When Zr substituting for Ba in rock-salt BaO [Fm-3m] (1 in 16) is calculated with HSE06, the calculated widest gap near the Fermi level is 3.129 eV and the calculated gap between filled and empty levels is 0.000 eV. In the lab, undoped BaO (rocksalt, Fm-3m) shows a band gap of 4.0 eV.